Simulation summary

DFT (PBEsol) predicts that RuAsSe in P21/c (on the lattice of FeAsSe) has a lowest q = 0 optical phonon frequency ν_opt (minus sign if imaginary) of 119.4 cm⁻¹.
DFT (PBEsol) predicts that tetragonal PtAu2Zn3 in P4/mmm, no. 123 (on the lattice of NiAu2Zn3) has a lowest q = 0 optical phonon frequency ν_opt (minus sign if imaginary) of 64.70 cm⁻¹.
r2SCAN meta-GGA gives tetragonal La2Pd2O5 in P42/m, no. 84 (+4.5% shear strain between [001] and [110]) a lowest q = 0 optical phonon frequency ν_opt (minus sign if imaginary) of 93.64 cm⁻¹, a mean high-frequency relative permittivity of 6.571 and a static refractive index n(0) averaged over directions of 2.563.
DFT (PBEsol) gives cubic CsRb2P in Fm-3m, no. 225 a lowest q = 0 optical phonon frequency ν_opt (minus sign if imaginary) of 57.17 cm⁻¹ and a birefringence Δn (n_e − n_o) of 0.000.
r2SCAN meta-GGA predicts that CdZn4S5 in R3m has a lowest q = 0 optical phonon frequency ν_opt (minus sign if imaginary) of 38.29 cm⁻¹, a mean high-frequency relative permittivity of 5.457, a static refractive index n(0) averaged over directions of 2.336 and a birefringence Δn (n_e − n_o) of 0.030. Measurements on Cd0.2Zn0.8S (alloy) find an electronic permittivity of 5.1 (infrared reflection).
MACE-MPA-0 (machine-learned potential) predicts that Y2Cu3Al in Cm has a lowest q = 0 optical phonon frequency ν_opt (minus sign if imaginary) of 81.75 cm⁻¹.
DFT (PBEsol) gives tetragonal Sc3LiAl2 in P4/mmm, no. 123 a lowest q = 0 optical phonon frequency ν_opt (minus sign if imaginary) of 108.1 cm⁻¹.
SevenNet-0 (machine-learned potential) predicts that cubic KPbIrH6 in F-43m, no. 216 has a lowest q = 0 optical phonon frequency ν_opt (minus sign if imaginary) of 25.37 cm⁻¹.